Calculated properties

Crystal  Symmetry  System  Functional  Result
MgSnP2  I-42d  bands: hse06, direction: fastest, kelvin: 600, field: 100, length: 50  ensemble Monte Carlo (on r²SCAN's valleys corrected by HSE06)  peak electron drift velocity at 600 K 0.55 10⁷ cm/s; E-field to attain 90% of max. electron velocity (600 K) 19 kV/cm; threshold field E_th for peak electron velocity at 600 K 27 kV/cm; drop in electron drift velocity from its peak to its value at twice the peak field at 600 K 20 %; electron drift velocity v_d (E = 100 kV/cm, T = 600 K) 0.35 10⁷ cm/s; electron ⟨E⟩ at 100 kV/cm, 600 K 0.352 eV
Ta2MoCN2  P3m1, #156  gap: HSE06, wavelength: 365, period: 100, width: 30, height: 150  PBEsol, with independent particles  real part of the film's complex refractive index at 365 nm 3.96; extinction coefficient k of the film at 365 nm 2.36
HfTaW2B6  Amm2, #38  -  a learned potential, harmonic, on a structure that the potential relaxed and DFT didn't  lowest Γ-point optical phonon frequency from a machine-learned potential (negative if imaginary) 123 cm⁻¹; highest zone-centre mode wavenumber from an ML force field neglecting LO/TO splitting 807 cm⁻¹; phonon ω_min over cell-doubling q (ML potential, < 0 if imaginary) -23 cm⁻¹; frequency of the most unstable phonon mode with a machine-learned interatomic potential (negative, or 0 if all modes are stable) -23 cm⁻¹; maximum phonon frequency (machine-learning potential) 813 cm⁻¹
FeCoPt  Imma, #74  -  DFT-r2SCAN  bulk modulus K 214 GPa
PdAs2  Pnnm, #58  -  phonons alone in PBEsol, at 300 K  300 K mean free path of conduction electrons 15.0 nm
La2AsBr2  R-3m  -  vdW-DF3-opt2  net magnetic moment μ 0.00 Bohr magnetons per atom
Re2SiP2  P-4c2, #116  -  DFT-r2SCAN  volumetric mass density 10.91 g/cc; E_hull (compound itself excluded from the hull) 143 meV per atom; cohesive energy (E_coh) 5.59 eV atom⁻¹
Y2MoO6  C2/c, #15  -  DFT-HSE06  calculated energy band gap 3.43 eV